With DFT (PBEsol), we obtain for neutral nitrogen in an interstitial position in C15 YbIr2 (Ir-rich case, periodic cell with 24 atoms) a formation enthalpy of 0.54 eV.
Calculations on neutral cobalt on the tin site (next to 2 Ag, 1 Au, 3 Co and 3 Sn) in Co2AuAgSn4 (P2/m) (32-atom supercell, referenced to the pure elements) with PET-OMat-S (machine-learned potential) yield a formation enthalpy of 1.76 eV.
With PET-OMat-S (machine-learned potential), we obtain for a neutral C vacancy (site 4 of 6) in PbSi2C3 (P3m1) (36-atom cell, from the pure elements) a formation enthalpy of 3.25 eV.
Calculations on a neutral palladium vacancy (site 2 of 4) in CaMg2Pd9 (P4/mmm) (24-atom supercell, referenced to the pure elements) with OFR2 (remark: doubtful: it includes the strain energy of another functional's geometry) yield a formation enthalpy of 1.33 eV.
With HSE06 hybrid DFT, we obtain for a neutral cadmium vacancy (site 3 of 4) in Cd6S5Se (Pmmm) (24-atom supercell, referenced to the pure elements) (remark: doubtful: it includes the strain energy of another functional's geometry) a formation enthalpy of 3.51 eV.
Calculations on a neutral platinum vacancy (site 2 of 2) in Zr2Pt3Se10 (P-3m1) (45-atom supercell, referenced to the pure elements) with rVV10 yield a formation enthalpy of 3.18 eV.
With MACE-MPA-0 (machine-learned potential), we obtain for a neutral Al vacancy (site 2 of 2) in Lu3AlO6 (R-3) (40-atom cell, from the pure elements) a formation enthalpy of 10.60 eV.
Calculations on a neutral Sr vacancy in Sr6N2BiSb (Fm-3m) (30-atom cell, from the pure elements) with DFT (PBEsol) (remark: doubtful) yield a formation enthalpy of 3.43 eV.
With DFT (PBEsol), we obtain for neutral silver on the cobalt site in Co2AgZn9 (P4/mmm) (48-atom supercell, referenced to the pure elements) a formation enthalpy of 0.33 eV.
Calculations on a neutral germanium vacancy (next to 4 Ge, 2 Ta and 2 Ti) in TiTaCu2Ge4 (P4mm) (32-atom supercell, referenced to the pure elements) with r²SCAN+D3(BJ)-ATM+SOC yield a formation enthalpy of 1.21 eV.
Calculations on neutral calcium on the gold site in CaAu2In (Fm-3m) (32-atom supercell, referenced to the pure elements) with r²SCAN+SOC (remark: doubtful) yield a formation enthalpy of 0.24 eV.
With DFT (PBEsol), we obtain for a neutral ruthenium interstitial in LaRuRhAs2 (I-4m2) (25-atom supercell, referenced to the pure elements) a formation enthalpy of 2.09 eV.
Calculations on a neutral Al vacancy (site 5 of 7) in CoAl3 (P-1) (32-atom cell, Co-rich) with r2SCAN meta-GGA yield a formation enthalpy of 1.20 eV.
Calculations on a neutral hafnium vacancy in HfSbTe (C2/m) (30-atom supercell, referenced to the pure elements) with PET-OMAD-S (machine-learned potential) yield a formation enthalpy of 2.93 eV.
With r²SCAN+SOC, we obtain for a neutral Nb-on-Al antisite in Nb8Al (Fmmm) (36-atom cell, Al-rich) (remark: doubtful: it includes the strain energy of another functional's geometry) a formation enthalpy of 0.53 eV.
Calculations on a neutral selenium vacancy (site 2 of 2) in Bi3AsSe2 (C2/c) (36-atom supercell, referenced to the pure elements) with HSE06 hybrid DFT (remark: doubtful: it includes the strain energy of another functional's geometry) yield a formation enthalpy of -0.89 eV.